Si on Ru's site in amorphous Ru80P20, mean over sites by PBEsol on r2SCAN geometries (remark: not checked against measurements; a learned potential made the glass; sites were chosen for an easy hop of the host's atom) => binding energy to a neighbouring Ru vacancy (positive if they attract) 0.18 eV, barrier to hop into a neighbouring Ru vacancy 0.61 eV